DFT results

compound, space group, theory, remark, "energy of mixing ΔE_mix (reference states: WMoSeTe3 and WMoSeS3, both in space group P3m1) [meV per atom]"
ordered W0.5Mo0.5Se0.5TeS0.5, "P3m1, trigonal", PET-OMat-S (machine-learned potential), doubtful: it includes the strain energy of another functional's geometry, 38.82